- trigonal TiSc2P3 in P-3m1, No. 164: MACE-MPA-0 (machine-learned potential) formation energy -1.37 eV/atom
- rhombohedral Al3In4P6As in R3m, No. 160: DFT-PBEsol formation energy -0.33 eV/atom